{"formula": "amorphous Al2O3 with 7.2 OH/nm²", "case": "reaction [C4H9O3P]H* + Mo(NtBu)2(NMe2)2 → [C4H9O3P]Mo(NtBu)2(NMe2)* + HNMe2 (Mo(NtBu)2(NMe2)2 = bis(tert-butylimido)bis(dimethylamido)molybdenum) at a full inhibitor layer of butylphosphonic acid (bound by BuPO3H2 + OH* → PC4H10O3* + H2O; 5.4 per nm²), slab cell with a surface area of 1.11 nm²", "xc": "r²SCAN+rVV10", "remark": "one patch of a glass that a learned potential made; the reference layer relaxed to a lower form; the slab has a lower form", "Bader charge of the reacting O atom at the transition state [e]": -1.49, "Bader charge of the reacting H atom at the transition state [e]": 0.58, "Bader charge of the reacting Mo atom at the transition state [e]": 2.25, "Bader charge of the reacting N atom at the transition state [e]": -1.18}